Calculated properties

ClF3 on clean amorphous InGaZnO4, coverage 0.86 per nm², reacted: split into F2Cl (on In and O) and F (on Zn), 1 Cl-F bond opened by rev-vdW-DF2//r2SCAN+rVV10 (remark: not checked against measurements; one small patch, and a learned potential made the glass; other products may be lower) => reactive chemisorption energy, gas-phase reference (negative = exothermic) -2.42 eV
amorphous SiO2 with 4.1 OH per nm², carrying the product of O-H* + RuCpEt(CO)2 → O-Ru(C5H5)(CO)2* + C2H6, reaction Ru(C5H5)(CO)2* + H2 → RuH(C5H5)(CO)2* + H* (with that H on an atom that held the fragment, and then RuC7H6O2 leaves to the gas), 1.45 nm² periodic slab, gas held at 10 Pa by transition-state theory on ωB97M-V//r2SCAN+rVV10 (remark: not checked against measurements; one patch of a glass that a learned potential made; the precursor's own reaction is doubtful; the slab has a lower form) => Arrhenius activation energy of the surface reaction starting from the adsorbed state at 250 °C 1.19 eV, lg(k/s⁻¹) for the reaction starting from the adsorbed state, 250 °C 0.5, log10 of the back-reaction rate constant in s⁻¹ at 250 °C -1.3, Ea for desorption of the gaseous product (Arrhenius, 250 °C) 0.87 eV, log10(k_des/s⁻¹) of the gaseous product at 250 °C 10.2, log10 of the reaction probability per impingement at T = 250 °C -12.6